At the DFT-r2SCAN level, InCu (P63/mmc, #194) shows a V/N of 18.6 A^3/atom.

At the DFT-PBEsol level, PdNiGa2 (P4/mmm) shows an incompressibility of 165 GPa.

According to PET-OMat-S (machine-learned potential), HfTiCu (I4mm, #107) (+3% uniaxial strain along [100], other dimensions held) has an energy difference ΔE with respect to the unstrained lattice of 8.390 meV per atom and a stress along the uniaxial loading direction (positive for tension) of 5.113 GPa.

According to DFT-PBEsol, AgAuInAlS2Se2 (C2, #5) (remark: doubtful) has an orientationally averaged effective hole mass (harmonic average) of 0.875 mₑ.